DFT results

With PW91, we obtain for the (0001) δ-Al3Ni2 surface (d_slab = 14.7 Å) a density of states within about 0.2 eV of the Fermi energy of 0.260 states/eV per atom.

Calculations on a (010) surface slab of TaW (~9 Å thick ({110} of the parent cubic lattice), outermost Ta replaced by Nb) with PW91 yield a density of states within about 0.2 eV of the Fermi energy of 0.768 states/eV per atom.